Computed values

Tl2GeBr3Cl2I in Cm (on the lattice of Cs2GeBr3Cl2I) was studied in DFT-HSE06, where its computed band gap equals 1.78 eV. Within DFT-HSE06, LiLuRhSb in F-43m (on the lattice of LiScRhSb) is found to have a computed band gap of 1.14 eV. the Ca-Rh-Ag compound Ca4RhAg3 in R-3m was studied in DFT-HSE06, where its computed band gap equals 0.00 eV. GaBN2 in P3m1 ((0001)-plane biaxial strain: -1%) was studied in DSH, where its computed band gap equals 5.17 eV. Within HSE06+D3, CCl2Se4 in Pna21 is found to have a computed band gap of 2.61 eV. calcium hafnium nitride (CaHfN2) in P4/nmm was studied in DFT (LDA), where its computed band gap equals 1.73 eV. lead zirconium nitride (PbZrN2) in R-3m (lattice parameters set to CaZrN2 values) was studied in DFT-PBEsol (remark: doubtful: the gap is so narrow that the bands may be crossed or inverted), where its computed band gap equals 0.03 eV. Within HISS, yttrium germanide (YGe3) in I4/mmm is found to have a computed band gap of 0.00 eV. Mo3Se4Te2 in P-6m2 was studied in mTASK, where its computed band gap equals 0.55 eV. C8H7NO2 in P2_1 was studied in r2SCAN-L, where its computed band gap equals 2.53 eV. anatase titanium(IV) oxide in I4_1/amd ((001)-plane biaxial strain: -2%) was studied in B3LYP, where its computed band gap equals 4.23 eV. As measured, unstrained TiO2 (anatase, I41/amd) has a band gap of 3.2 eV (bulk). Within HSE03, the La-Co-Zn compound LaCoZn6 in P4/mmm (remark: not the ground state) is found to have a computed band gap of 0.00 eV. KRb3Li4Te4 in I4mm (-0.5% biaxial strain in the (001) plane) was studied in DFT-HSE06, where its computed band gap equals 3.11 eV. Within DFT-PBEsol, MgMn2O4 in Cmcm is found to have a computed band gap of 0.00 eV. C9H11ClN2O in P-1 (pressurized to 2 GPa) was studied in optB86b-vdW, where its computed band gap equals 2.68 eV. U3ReO12 in Im-3m (+1.5% biaxial strain in the (110) plane) was studied in DFT-PBEsol (remark: doubtful), where its computed band gap equals 0.00 eV. Sn2ZrS4Te2 in P-3m1 (-0.75% uniaxial strain along [11-20]) was studied in DFT-HSE06, where its computed band gap equals 0.00 eV. BaMgAg2V2O8 in P-3 (+0.8% strain applied along the [0001] axis) was studied in PBE0, where its computed band gap equals 5.08 eV. ScTiGeN in P-3m1 was studied in SCAN+rVV10, where its computed band gap equals 0.00 eV. YGaI2Cl2 in P-1 ((001)-plane biaxial strain: +1%) was studied in DFT-r2SCAN, where its computed band gap equals 2.01 eV. Within HLE17, InSbS2 in R3m is found to have a computed band gap of 0.97 eV. AgCu2In5 in Cm (-1.6% biaxial strain in the (001) plane) was studied in DFT-HSE06, where its computed band gap equals 0.00 eV. Ge3Sn8C in P3m1 (-1.5% biaxial strain in the (0001) plane) was studied in rMS-RPBEl, where its computed band gap equals 0.00 eV. hafnium trisulphide (HfS3) in P2_1/m (-1.5% strain applied along the [100] axis) was studied in TASK, where its computed band gap equals 1.91 eV. Experimentally, unstrained HfS3 (ZrSe3 type, P21/m) has an optical gap of 1.95 eV (diffuse reflectance spectroscopy). Ca2PbCl6 in P-31m (-1.5% biaxial strain in the (0001) plane) was studied in LAK, where its computed band gap equals 4.64 eV. ZrSn3S5Te3 in P3m1 (pressurized to 1.5 GPa) was studied in HSE06+D3(BJ), where its computed band gap equals 0.00 eV. lithium lutetium nickel germanide (LiLuNiGe) in F-43m was studied in HISS, where its computed band gap equals 0.76 eV. Within DFT-HSE06, iridium germanide (IrGe4) in P3_121 ((0001)-plane biaxial strain: -1.5%) is found to have a computed band gap of 0.00 eV. BaSnO3 in R-3 was studied in DFT-PBEsol, where its computed band gap equals 2.77 eV. As measured, BaSnO3 (perovskite, Pm-3m) has a band gap of 3.1 eV. MoRu4Al3 in P4/mmm was studied in AM05, where its computed band gap equals 0.00 eV. Within GW (G₀W₀@r2SCAN), C6H22N2O6P2 in P21/c is found to have a computed band gap of 9.38 eV. Within DFT-PBEsol, the Mg-Zr-Rh-In compound MgZrRhIn in F-43m is found to have a computed band gap of 0.47 eV.